DFT results

At the r2SCAN level, a V_As–2H complex near the Al2O3/As-terminated In0.5Ga0.5As(001) interface (at a depth of 1.1 Å in In0.5Ga0.5As, measured from interface 1 between its upper As-terminated (001) face and Al2O3) (remark: one site in one model; this method missed its lab check) shows an Al–H bond length in charge state +1 of 1.586 Å, an Al-H stretch harmonic vibrational frequency in the +1 charge state of 1876 cm-1, an anharmonic Al–H stretch-mode frequency at charge state +1 of 1812 cm-1, a harmonic Al–²H stretching frequency, charge state +1 of 1350 cm-1 and an anharmonic Al–D stretching-mode wavenumber (q = +1) of 1317 cm-1.